First-principles data

With HSE06 + Boltzmann transport with a constant mean free path, we obtain for TiBe (space group Pm-3m) (r2SCAN structure) (remark: the same calculation in r2SCAN missed its lab check; it may really have a gap in this method) a 295 K Hall concentration (unsigned, from the mean Hall coefficient) of 0.343 ×10²² cm⁻³ and a μH(295 K) per nm of mean free path of 5.76 cm2/V·s.

With r2SCAN + Boltzmann transport with a constant mean free path, we obtain for fluorite-type AuIn2 (crystal structure from r2SCAN) (remark: this method missed its lab check; the bands' parts of the mean Hall coefficient nearly cancel, so unequal scattering could change even its sign) a 295 K Hall concentration (unsigned, from the mean Hall coefficient) of 10.4 ×10²² cm⁻³ and a μH(295 K) per nm of mean free path of 0.541 cm2/V·s.

With HSE06 + Boltzmann transport with a constant mean free path, we obtain for orthorhombic NbNiTe5 (space group Cmcm) (r2SCAN-relaxed structure, a < b < c) (remark: the same calculation in r2SCAN missed its lab check; without dispersion, so weakly bound layers or chains may lie too far apart; so anisotropic that a polycrystal's value can lie far from the mean) a 295 K Hall concentration (unsigned, from the mean Hall coefficient) of 0.649 ×10²² cm⁻³ and a μH(295 K) per nm of mean free path of 2.50 cm2/V·s.

With LAK + Boltzmann transport with a constant mean free path, we obtain for orthorhombic ZrGa2 (space group Cmmm) (relaxed using the r2SCAN functional, a the shortest axis and b the longest) (remark: the same calculation in r2SCAN missed its lab check) a 295 K Hall concentration (unsigned, from the mean Hall coefficient) of 1.46 ×10²² cm⁻³ and a μH(295 K) per nm of mean free path of 2.33 cm2/V·s.

With LAK + Boltzmann transport with a constant mean free path, we obtain for LaAuCd (space group P-62m) (r2SCAN structure) (remark: the same calculation in r2SCAN missed its lab check) a 295 K Hall concentration (unsigned, from the mean Hall coefficient) of 8.58 ×10²² cm⁻³ and a μH(295 K) per nm of mean free path of 0.466 cm2/V·s.

With PBEsol + Boltzmann transport with a constant mean free path, we obtain for tetragonal Y2CdGe2 (space group P4/mbm) (crystal structure from r2SCAN) (remark: the same calculation in r2SCAN missed its lab check) a 295 K Hall concentration (unsigned, from the mean Hall coefficient) of 1.66 ×10²² cm⁻³ and a μH(295 K) per nm of mean free path of 1.30 cm2/V·s.

With HSE06 + Boltzmann transport with a constant mean free path, we obtain for alpha-Ta2C (crystal structure from r2SCAN) (remark: the same calculation in r2SCAN missed its lab check) a 295 K Hall concentration (unsigned, from the mean Hall coefficient) of 0.488 ×10²² cm⁻³ and a μH(295 K) per nm of mean free path of 5.94 cm2/V·s.

With r2SCAN + Boltzmann transport with a constant mean free path, we obtain for Nb4NiSi (space group P4/mcc) (r2SCAN structure) (remark: this method missed its lab check; so anisotropic that a polycrystal's value can lie far from the mean) a 295 K Hall concentration (unsigned, from the mean Hall coefficient) of 1.83 ×10²² cm⁻³ and a μH(295 K) per nm of mean free path of 2.13 cm2/V·s.

With LAK + Boltzmann transport with a constant mean free path, we obtain for Cu3Au-type VIr3 (crystal structure from r2SCAN) (remark: the same calculation in r2SCAN missed its lab check) a 295 K Hall concentration (unsigned, from the mean Hall coefficient) of 33.0 ×10²² cm⁻³ and a μH(295 K) per nm of mean free path of 0.170 cm2/V·s.

Calculations on SrHg2 (space group P6/mmm) (r2SCAN structure) with LAK + Boltzmann transport with a constant mean free path (remark: the same calculation in r2SCAN missed its lab check; the lattice has imaginary phonons at 295 K in one or more functionals) yield a 295 K Hall concentration (unsigned, from the mean Hall coefficient) of 2.78 ×10²² cm⁻³ and a μH(295 K) per nm of mean free path of 1.33 cm2/V·s.

With HSE06 + Boltzmann transport with a constant mean free path, we obtain for Bi2Te3-type In2Te3 (crystal structure from r2SCAN) (remark: the same calculation in r2SCAN missed its lab check; without dispersion, so weakly bound layers or chains may lie too far apart; so anisotropic that a polycrystal's value can lie far from the mean) a 295 K Hall concentration (unsigned, from the mean Hall coefficient) of 0.779 ×10²² cm⁻³ and a μH(295 K) per nm of mean free path of 0.983 cm2/V·s.

With r2SCAN + Boltzmann transport with a constant mean free path, we obtain for Pt5TlAs (space group P4/mmm) (r2SCAN structure) (remark: this method missed its lab check; the bands' parts of the mean Hall coefficient nearly cancel, so unequal scattering could change even its sign) a 295 K Hall concentration (unsigned, from the mean Hall coefficient) of 1.09 ×10²² cm⁻³ and a μH(295 K) per nm of mean free path of 1.53 cm2/V·s.

With r2SCAN + Boltzmann transport with a constant mean free path, we obtain for hexagonal Lu8Te (space group P-62m) (crystal structure from r2SCAN) (remark: this method missed its lab check; so anisotropic that a polycrystal's value can lie far from the mean) a 295 K Hall concentration (unsigned, from the mean Hall coefficient) of 2.85 ×10²² cm⁻³ and a μH(295 K) per nm of mean free path of 0.987 cm2/V·s.

Calculations on tetragonal Hf2Au (space group I4/mmm) (crystal structure from r2SCAN) with r2SCAN + Boltzmann transport with a constant mean free path (remark: this method missed its lab check) yield a 295 K Hall concentration (unsigned, from the mean Hall coefficient) of 1.07 ×10²² cm⁻³ and a μH(295 K) per nm of mean free path of 2.65 cm2/V·s.

Calculations on orthorhombic YMg4Cu (space group Cmmm) (DFT-r2SCAN optimised structure, c0 < a0 < b0) with LAK + Boltzmann transport with a constant mean free path (remark: the same calculation in r2SCAN missed its lab check; so anisotropic that a polycrystal's value can lie far from the mean) yield a 295 K Hall concentration (unsigned, from the mean Hall coefficient) of 5.88 ×10²² cm⁻³ and a μH(295 K) per nm of mean free path of 0.529 cm2/V·s.

With LAK + Boltzmann transport with a constant mean free path, we obtain for ScZn2 (space group P63/mmc) (r2SCAN structure) (remark: the same calculation in r2SCAN missed its lab check) a 295 K Hall concentration (unsigned, from the mean Hall coefficient) of 4.70 ×10²² cm⁻³ and a μH(295 K) per nm of mean free path of 0.851 cm2/V·s.

With r2SCAN + Boltzmann transport with a constant mean free path, we obtain for orthorhombic TaRhTe4 (space group Pmn2_1) (r2SCAN-relaxed structure, a < b < c) (remark: this method missed its lab check; without dispersion, so weakly bound layers or chains may lie too far apart; its Fermi surface is small, so slight doping could change this greatly; the bands' parts of the mean Hall coefficient nearly cancel, so unequal scattering could change even its sign; so anisotropic that a polycrystal's value can lie far from the mean) a 295 K Hall concentration (unsigned, from the mean Hall coefficient) of 0.0654 ×10²² cm⁻³ and a μH(295 K) per nm of mean free path of 4.97 cm2/V·s.

Calculations on Lu5Au2Te2 (space group Cmce) (r2SCAN structure, axes b < c < a) with PBEsol + Boltzmann transport with a constant mean free path (remark: the same calculation in r2SCAN missed its lab check; without dispersion, so weakly bound layers or chains may lie too far apart; so anisotropic that a polycrystal's value can lie far from the mean) yield a 295 K Hall concentration (unsigned, from the mean Hall coefficient) of 1.59 ×10²² cm⁻³ and a μH(295 K) per nm of mean free path of 1.24 cm2/V·s.

With LAK + Boltzmann transport with a constant mean free path, we obtain for tetragonal SrMgIn3 (space group I-4m2) (crystal structure from r2SCAN) (remark: the same calculation in r2SCAN missed its lab check; so anisotropic that a polycrystal's value can lie far from the mean) a 295 K Hall concentration (unsigned, from the mean Hall coefficient) of 5.50 ×10²² cm⁻³ and a μH(295 K) per nm of mean free path of 0.444 cm2/V·s.

With LAK + Boltzmann transport with a constant mean free path, we obtain for tetragonal ReGa3 (space group P4_2/mnm) (crystal structure from r2SCAN) (remark: the same calculation in r2SCAN missed its lab check) a 295 K Hall concentration (unsigned, from the mean Hall coefficient) of 1.83 ×10²² cm⁻³ and a μH(295 K) per nm of mean free path of 1.08 cm2/V·s.

With PBEsol + Boltzmann transport with a constant mean free path, we obtain for V2CAs (space group P63/mmc) (r2SCAN structure) (remark: the same calculation in r2SCAN missed its lab check) a 295 K Hall concentration (unsigned, from the mean Hall coefficient) of 3.89 ×10²² cm⁻³ and a μH(295 K) per nm of mean free path of 1.48 cm2/V·s.

Calculations on filled skutterudite BaPt4Ge12 (crystal structure from r2SCAN) with PBEsol + Boltzmann transport with a constant mean free path (remark: the same calculation in r2SCAN missed its lab check) yield a 295 K Hall concentration (unsigned, from the mean Hall coefficient) of 1.25 ×10²² cm⁻³ and a μH(295 K) per nm of mean free path of 2.58 cm2/V·s.

Calculations on orthorhombic NbIr (space group Pmma) (structure optimized with r2SCAN, axes chosen so that a > c > b) with PBEsol + Boltzmann transport with a constant mean free path (remark: the same calculation in r2SCAN missed its lab check) yield a 295 K Hall concentration (unsigned, from the mean Hall coefficient) of 7.71 ×10²² cm⁻³ and a μH(295 K) per nm of mean free path of 0.982 cm2/V·s.

Calculations on monoclinic Ni13In9 (space group C2/m) (structure optimized with r2SCAN, axes chosen so that a > c > b) with PBEsol + Boltzmann transport with a constant mean free path (remark: the same calculation in r2SCAN missed its lab check) yield a 295 K Hall concentration (unsigned, from the mean Hall coefficient) of 5.58 ×10²² cm⁻³ and a μH(295 K) per nm of mean free path of 0.673 cm2/V·s.